We ran harmonic transition-state theory on optB88-vdW//rev-vdW-DF2 on RhF$_6$(ads) → RhF$_5$(ads) + F(ads) on Rh(111) at a Si precoverage of 9.9 nm⁻² (1.01 nm² of surface per periodic cell) (remark: the same calculation in rev-vdW-DF2 missed its lab check on clean surfaces' barriers; an adsorbed state may be short-lived; it may split as it lands; may be too fast, as any rise to the separated fragments isn't counted; further bonds break past the saddle) and found that its log10 of the forward rate constant in s⁻¹ at 200 °C is 12.7, its log10 of the forward rate constant in s⁻¹ at 300 °C is 12.7 and its log10 of the forward rate constant in s⁻¹ at 400 °C is 12.8.

We ran harmonic transition-state theory on RPBE//rev-vdW-DF2 on the reaction TaNI3* + H* → TaNI2* + HI* on N-terminated ε-TaN(10-11) (remark: the barrier may be too low, as DFT didn't follow the whole path; the saddle is mainly another motion than the bond's breaking) and found that its log10 of the forward rate constant in s⁻¹ at 200 °C, per site at unit coverages is -13.0, its log10 of the forward rate constant in s⁻¹ at 300 °C, per site at unit coverages is -8.3 and its log10 of the forward rate constant in s⁻¹ at 400 °C, per site at unit coverages is -5.0.

We ran harmonic transition-state theory on r2SCAN+rVV10//rev-vdW-DF2 on the reaction AlH(CH3)2* → Al(CH3)2* + H* on Al/Ni-terminated NiAl(110) precovered with 1.2 iPr-dad per nm² (1.64 nm² cell, iPr-dad: 1,4-diisopropyl-1,4-diazabutadiene) (remark: the same calculation in rev-vdW-DF2 missed its lab check on clean surfaces' barriers) and found that its log10 of the forward rate constant in s⁻¹ at 200 °C is 13.0, its log10 of the forward rate constant in s⁻¹ at 300 °C is 13.1, its log10 of the forward rate constant in s⁻¹ at 400 °C is 13.1, its log10 of the backward rate constant in site⁻¹ s⁻¹ at 300 °C and unit coverages is 10.8 and its log10(reaction probability per collision from the gas) at 300 °C, site blocking by the layer ignored is 0.0.

When the reaction Si3H8* → SiH3SiH2SiH2* + H* on Ru/Si-terminated CsCl-type RuSi(110) precovered with 7.2 Cl per nm² (0.97 nm² cell) is calculated with harmonic transition-state theory on r2SCAN+rVV10//rev-vdW-DF2 (remark: the same calculation in rev-vdW-DF2 missed its lab check on clean surfaces' barriers; the surface itself rearranges; the layer rearranges into a higher form than its reference, and a lower one may exist; it may split as it lands; the barrier may be too high, as the path starts above the reactants' lowest state; the saddle has no imaginary mode on a rigid slab; the saddle is mainly another motion than the bond's breaking), the log10 of the forward rate constant in s⁻¹ at 200 °C is 0.2, the log10 of the forward rate constant in s⁻¹ at 300 °C is 2.4 and the log10 of the forward rate constant in s⁻¹ at 400 °C is 4.0.